| crystal | space group | system | theory | result | experiment |
|---|---|---|---|---|---|
| KRb3Sr4As4 | I4mm | - | PBEsol | elastic constant C33 32.42 GPa; elastic constant C44 1.09 GPa; highest zone-centre vibration of the computed cell 166.5 cm⁻¹; Poisson's ratio (Hill average) 0.373 | - |
| ordered RhGa₀.₂₅Al₀.₇₅ | P4/mmm | - | PBEsol | elastic constant C33 321.5 GPa; elastic constant C44 115.8 GPa; Poisson's ratio (Hill average) 0.296; longitudinal speed of sound in a polycrystal 6.278 km/s; transverse speed of sound in a polycrystal 3.379 km/s; elastic Debye temperature 475.4 K | - |
| Sn₄Si₃C | P3m1 | - | HSE06 | elastic constant C33 170.6 GPa; elastic constant C44 36.95 GPa; Poisson's ratio (Hill average) 0.252; Vickers hardness (empirical estimate) 6.461 GPa; longitudinal speed of sound in a polycrystal 5.132 km/s; transverse speed of sound in a polycrystal 2.956 km/s | - |
| SrTiPd₂Al | I4̄m2 | - | PBEsol | elastic constant C33 123.4 GPa; elastic constant C44 25.44 GPa; Drude plasma energy (mean over directions) 2.864 eV; Drude plasma energy (in the basal plane) 3.196 eV; Drude plasma energy (along c) 2.042 eV; resistivity times mean free path, ρλ (mean over directions) 14.19 10⁻¹⁶ Ω m² | - |
| PbGe₇ | P4̄m2 | - | GFN1-xTB (tight binding) | elastic constant C33 92.73 GPa; elastic constant C44 30.29 GPa; Poisson's ratio (Hill average) 0.320; longitudinal speed of sound in a polycrystal 4.184 km/s; transverse speed of sound in a polycrystal 2.151 km/s; elastic Debye temperature 241.6 K | - |
| Sr₂ScO₃H | I4mm | - | PBEsol | elastic constant C33 167.9 GPa; elastic constant C44 43.20 GPa; Poisson's ratio (Hill average) 0.267; longitudinal speed of sound in a polycrystal 6.248 km/s; transverse speed of sound in a polycrystal 3.521 km/s; elastic Debye temperature 476.1 K | - |
| Mg4SnSiO8 | I-4 | - | PBEsol | elastic constant C33 143.7 GPa; elastic constant C44 44.66 GPa; Poisson's ratio (Hill average) 0.365 | - |
| Cs₂SI₄ | I4/mmm | - | HISS | elastic constant C33 13.15 GPa; elastic constant C44 4.92 GPa; Poisson's ratio (Hill average) 0.261; longitudinal speed of sound in a polycrystal 1.821 km/s; transverse speed of sound in a polycrystal 1.036 km/s; elastic Debye temperature 91.91 K | - |
| Co2Cd2Ge | P-3m1 | - | PBEsol | elastic constant C33 148.7 GPa; elastic constant C44 60.67 GPa; Poisson's ratio (Hill average) 0.325; longitudinal speed of sound in a polycrystal 4.598 km/s; transverse speed of sound in a polycrystal 2.341 km/s; elastic Debye temperature 313.5 K | - |
| TiPt₂S₃Se₃ | P3m1 | - | rVV10 | elastic constant C33 34.01 GPa; elastic constant C44 16.95 GPa; Poisson's ratio (Hill average) 0.256 | - |
| CdGeTeO₆ | P312 | - | PBEsol | elastic constant C33 145.4 GPa; elastic constant C44 37.51 GPa; Poisson's ratio (Hill average) 0.315; longitudinal speed of sound in a polycrystal 5.692 km/s; transverse speed of sound in a polycrystal 2.961 km/s; elastic Debye temperature 431.0 K | - |
| Li3TaSSe3 | R3m | - | PBEsol | elastic constant C33 14.89 GPa; elastic constant C44 10.11 GPa; Poisson's ratio (Hill average) 0.267; longitudinal speed of sound in a polycrystal 2.314 km/s; transverse speed of sound in a polycrystal 1.304 km/s; elastic Debye temperature 140.2 K | - |
| Mg2TaAlB8 | P6/mmm | - | HSE06 | elastic constant C33 398.0 GPa; elastic constant C44 76.12 GPa; Poisson's ratio (Hill average) 0.184; longitudinal speed of sound in a polycrystal 8.823 km/s; transverse speed of sound in a polycrystal 5.489 km/s; elastic Debye temperature 862.6 K | - |
| Ba₃MgC₄N₈ | R3̄m | - | PBEsol | elastic constant C33 109.8 GPa; elastic constant C44 0.60 GPa; highest zone-centre vibration of the computed cell 2095 cm⁻¹; Poisson's ratio (Hill average) 0.434 | - |
| TaV₂N₃ | R32 | - | PBEsol | elastic constant C33 902.6 GPa; elastic constant C44 261.4 GPa; Poisson's ratio (Hill average) 0.211; longitudinal speed of sound in a polycrystal 8.419 km/s; transverse speed of sound in a polycrystal 5.095 km/s; elastic Debye temperature 800.5 K | - |
| Rb₄PbP₂ | R3̄m | - | LDA | elastic constant C33 16.10 GPa; elastic constant C44 5.30 GPa; Poisson's ratio (Hill average) 0.333; longitudinal speed of sound in a polycrystal 2.515 km/s; transverse speed of sound in a polycrystal 1.260 km/s; elastic Debye temperature 123.8 K | - |
| KLiTe | P6̄m2 | - | PBEsol | elastic constant C33 30.44 GPa; elastic constant C44 8.53 GPa; Poisson's ratio (Hill average) 0.237; longitudinal speed of sound in a polycrystal 3.407 km/s; transverse speed of sound in a polycrystal 2.000 km/s; elastic Debye temperature 210.6 K | - |
| Ni₂PdSi₂ | P4/mbm | - | PBEsol | elastic constant C33 261.5 GPa; elastic constant C44 64.90 GPa; Poisson's ratio (Hill average) 0.340; longitudinal speed of sound in a polycrystal 6.231 km/s; transverse speed of sound in a polycrystal 3.068 km/s; elastic Debye temperature 450.1 K | - |
| tetragonal ZrO₂ | - | at p = 5 GPa | PBEsol | elastic constant C33 365.0 GPa; elastic constant C44 48.63 GPa; Poisson's ratio (Hill average) 0.315; longitudinal speed of sound in a polycrystal 7.344 km/s; transverse speed of sound in a polycrystal 3.817 km/s; elastic Debye temperature 575.0 K | ZrO2 (P42/nmc) at ambient pressure: Poisson's ratio = 0.31 (298 K, partially stabilised with 3 mol% Y2O3); ZrO2 (phase not stated) at ambient pressure: longitudinal speed of sound = 7020 m/s (ceramic, sample density 5.70 g/cm3), transverse speed of sound = 3660 m/s (ceramic, sample density 5.70 g/cm3) |
| Zr₂Sn₃S₇Se₃ | P3m1 | - | rVV10 | elastic constant C33 36.41 GPa; elastic constant C44 9.77 GPa; Poisson's ratio (Hill average) 0.260; hole mass (harmonic mean over directions) 0.348 m_e | - |
| In₆PN₄Sb | P3m1 | - | PBEsol | elastic constant C33 104.3 GPa; elastic constant C44 1.47 GPa; Poisson's ratio (Hill average) 0.410 | - |
| Zr₂AuAl₂ | P4/mbm | - | PBEsol | elastic constant C33 186.6 GPa; elastic constant C44 107.7 GPa; Poisson's ratio (Hill average) 0.234; longitudinal speed of sound in a polycrystal 5.509 km/s; transverse speed of sound in a polycrystal 3.246 km/s; elastic Debye temperature 405.4 K | - |
| HfCo₃Zn₂ | P4/mmm | - | PBEsol | elastic constant C33 289.6 GPa; elastic constant C44 89.45 GPa; largest spin moment on one atom 0.119 μB; Poisson's ratio (Hill average) 0.309; longitudinal speed of sound in a polycrystal 5.159 km/s; transverse speed of sound in a polycrystal 2.713 km/s | - |
| Ti₂PtS₂Se₄ | P3m1 | - | rVV10 | elastic constant C33 40.13 GPa; elastic constant C44 15.02 GPa; Poisson's ratio (Hill average) 0.253 | - |